| Compound | Space group | System | Theory | Remark | Effective mass of electrons [m₀] |
|---|---|---|---|---|---|
| AlRbGeO4 | #173 | - | DFT (PBE) | - | 0.44 |
| MoSeS | #12 | ultrathin sheet, 1 layer | PBE+D3(BJ) | - | 0.52 |
| MoWS2Se2 | #8 | ultrathin sheet, 1 layer | optB88-vdW | doubtful | 0.49 |
| Ge2SSe | #11 | - | DFT-LDA | - | 0.24 |